LaTiTaO6 [C2]
functional: r2SCAN meta-GGA
remark: without LO-TO splitting
ω_max(Γ): 770 cm^-1

alpha-TiNI [Pmmn], electrons
functional: r2SCAN + spin-orbit coupling
remark: The undoped crystal's own electrons and holes change the coefficient by 10 μV/K or more up to 10¹⁹ per cm³ at 300 K, up to 10²⁰ at 600 K and up to 10²⁰ at 900 K, and the second set's often at heavier doping and lower temperature too. Those values, of which some even have their sign reversed, hang on the gap, and on giving electrons and holes the same relaxation time. r2SCAN usually makes a gap too narrow. HSE06 gives these bands a gap of 0.47 eV
thermopower at 600 K for a doping level of 1e+18 cm⁻³: -13 μV K⁻¹
thermopower at 600 K for a doping level of 1e+19 cm⁻³: -48 μV K⁻¹
thermopower at 600 K for a doping level of 1e+20 cm⁻³: -98 μV K⁻¹

HgCd2Te3 [Cc]
functional: r2SCAN+rVV10 and r2SCAN
largest longitudinal piezoelectric stress constant: 0.11 C/m²
maximum longitudinal piezoelectric strain coefficient: 2.7 pC/N
largest shear piezoelectric strain coefficient: 4.7 pC/N
magnitude of dh: 0.0 pC/N
largest longitudinal piezoelectric voltage constant: 22.2 mV m/N
largest squared thickness coupling factor: 0.1 %

Ba2BiInS5 [Cmc21]
functional: r2SCAN+rVV10 and r2SCAN
single-crystal elastic constant C11: 95.0 GPa
single-crystal elastic constant C12: 29.5 GPa
single-crystal elastic constant C13: 38.5 GPa
single-crystal elastic constant C22: 62.9 GPa
single-crystal elastic constant C23: 33.6 GPa
single-crystal elastic constant C33: 61.4 GPa